D022 niobium trialuminide (I4/mmm, #139) by OFR2 => cell volume per atom 16 Å³ per atom